First-principles data

Formula	System	Functional	Remark	Ground-state QTAIM charge of Mo [e]	Atoms-in-molecules (AIM) charge on Mo with the core vacancy present and its charge counted [e]
clean Mo(110) surface	surface Mo atom (bonded to 10 Mo, and to Cl of the adsorbate; level with the adsorbate-free surface's top heavy atom; one of 4 alike) beside reacted HfCp2Cl2 (split into C10H9ClHf (on Mo), H (on Mo) and Cl (on Mo)), coverage 0.89 × 10¹⁴ cm⁻²	r2SCAN on r2SCAN+rVV10 geometries	other products may be lower	0.06	-0.36